Calculated properties

## fluorinated α-Al2O3(0001), with 15.3 bridging F per nm², surface O atom (bonded to 4 Al; 2.1 Å below the surface's top heavy atom; one of 21 alike)
HSE06 ΔSCF on r2SCAN+rVV10 geometries results
remark: its lab check passed, but had no case like this
O 1s photoelectron peak position on a vacuum-referenced binding-energy scale calibrated with one experimental line: 538.25 eV